Calculated properties

| crystal | system | method | remark | result |
|---|---|---|---|---|
| (0001)-oriented α-Al2O3 with its surface hydroxylated to 15.3 bridging OH per nm² | C atom (bonded to 3 H and C; one of 6 alike) of intact adsorbed Al(iBu)3, coverage 0.73 per nm² | r2SCAN+rVV10 | - | bond length C-H 1.09 Å; bond length C-C 1.53 Å; height above the adsorbate-free surface's top heavy atom 4.0 Å |
| beta-Si3N4 (0001) (clean surface) | C atom (bonded to 3 H and N; one of 4 alike) of intact adsorbed SiMe2(NMe2)2, coverage 0.67 per nm² | r2SCAN+rVV10 | the surface is metastable, as it has a lower form; at best metastable, as a reacted form is lower | bond length C-H 1.09 Å; bond length C-N 1.50 Å; height above the adsorbate-free surface's top heavy atom 1.9 Å |
| clean AlN(10-10) | C atom (bonded to H and 2 C; C-C 1.39 to 1.40 Å) of adsorbed HfCp(NMe2)3 (with a ligand detached from its metal), coverage 0.59 per nm² | r2SCAN+rVV10 | partly dissociated, with a bond stretched by over 18%; at best metastable, as a reacted form is lower | bond length C-H 1.08 Å; height above the adsorbate-free surface's top heavy atom 3.5 Å |
| TMS-functionalized α-cristobalite SiO2(101) with 2.4 O-TMS and 2.4 OH per nm² | C atom (in a molecule with no bond to the surface; bonded to 3 H and C; one of 4 alike) of intact adsorbed Zr(NEtMe)4, coverage 0.61 per nm² | r2SCAN+rVV10 | one of several forms of this termination | bond length C-H 1.09 Å; bond length C-C 1.52 Å; height above the adsorbate-free surface's top heavy atom 5.6 Å |
| OH/H-terminated Si(100)-(2×1) (one of each per dimer, all OH on the same side of the dimer row) | C atom (bonded to 3 H and Al) of intact adsorbed AlMeCl2, coverage 0.85 per nm² | r2SCAN+rVV10 | the surface is metastable, as it has a lower form | bond length C-H 1.09 Å; bond length C-Al 1.93 Å; height above the adsorbate-free surface's top heavy atom 2.9 Å |